Calculated properties

binary-encounter-Bethe (BEB) theory on G0W0 levels//ωB97X-D3(BJ) predicts that gaseous SiHFCl2 (name: dichlorofluorosilane) (remark: not checked against measurements) has a total ionization cross section at an incident electron energy of 200 eV of 8.05 Å², a total ionization cross section at an incident electron energy of 500 eV of 4.76 Å² and a total ionization cross section at an incident electron energy of 1000 eV of 2.89 Å².
binary-encounter-Bethe (BEB) theory on G0W0 levels//ωB97X-D3(BJ) predicts that gaseous OsO4 (name: osmium tetroxide) (remark: not checked against measurements) has a total ionization cross section at an incident electron energy of 200 eV of 8.76 Å², a total ionization cross section at an incident electron energy of 500 eV of 5.58 Å² and a total ionization cross section at an incident electron energy of 1000 eV of 3.50 Å².